PBE0-D3(BJ)//ωB97X-D3(BJ) gives gas-phase GaCl⁺ production via e⁻ + GaCl(PH<sub>3</sub>) → GaCl⁺ + PH<sub>3</sub> + 2e⁻ (remark: not checked against measurements) a thermodynamic energy threshold E<sub>thr</sub> at 0 K of 10.00 eV.
CCSD(T)//ωB97X-D3(BJ) predicts that the gas-phase dissociative electron attachment e⁻ + AlMe2(OSiH3) → AlMe(OSiH3)⁻ + CH3 (remark: not checked against measurements) has a thermodynamic energy threshold E<sub>thr</sub> at 0 K of 2.20 eV.
PBE0-D3(BJ)//ωB97X-D3(BJ) predicts that the gas-phase dissociative electron attachment e⁻ + Ta(NMe2)4 → Ta(NMe2)3⁻ + NMe2 (remark: not checked against measurements) has a thermodynamic energy threshold E<sub>thr</sub> at 0 K of 3.65 eV.
CCSD(T)//ωB97X-D3(BJ) predicts that the gas-phase dissociative electron attachment e⁻ + SiMeBr3 → SiBr3 + CH3⁻ (remark: not checked against measurements) has a thermodynamic energy threshold E<sub>thr</sub> at 0 K of 3.80 eV.
ωB97M-V//ωB97X-D3(BJ) gives the gas-phase dissociative ionization e⁻ + HfPh(OMe)3 → Hf(OMe)3 + Ph⁺ + 2 e⁻ (remark: not checked against measurements) a thermodynamic energy threshold E<sub>thr</sub> at 0 K of 11.98 eV.
ωB97M-V//ωB97X-D3(BJ) gives the SeO<sub>2</sub>F + F⁻ channel of DEA to gaseous SeO<sub>2</sub>F<sub>2</sub> (remark: not checked against measurements) a thermodynamic energy threshold E<sub>thr</sub> at 0 K of 0.01 eV.
r2SCAN-D4//ωB97X-D3(BJ) gives the gas-phase EI fragmentation BF<sub>2</sub>(NH<sub>2</sub>) + e⁻ → [BF(NH<sub>2</sub>)]⁺ + F + 2e⁻ (remark: not checked against measurements) a thermodynamic energy threshold E<sub>thr</sub> at 0 K of 14.46 eV.
PBE0-D3(BJ)//ωB97X-D3(BJ) gives the IrO<sub>3</sub> + O⁻ channel of DEA to gaseous IrO<sub>4</sub> (remark: not checked against measurements; the double hybrid and the other functionals disagree) a thermodynamic energy threshold E<sub>thr</sub> at 0 K of 0.97 eV.